{"formula": "PbPr2Se4", "sg": "I-42d", "xc": "HSE", "remark": "4f levels left out", "calculated energy band gap [eV]": 2.3}